Calculated properties

gallium antimonide (GaSb) [F-43m, No. 216], Sb primary knock-on atom (PKA), [-0.08 -1 -0.75] knock-on in a 144-atom cell at 0 K, 4-fold coordinated by Ga, launched 33° from the vector to a bonded neighbour, initial line of flight passing 0.7 Å from the Sb atom 4.3 Å ahead; r2SCAN molecular dynamics (remark: not checked against measurements; from the kinematics of one head-on collision with a free atom); lowest Xe ion impact energy that can deliver the threshold recoil for any residual damage 16.4 eV; electron beam energy threshold for any lasting displacement damage 580 keV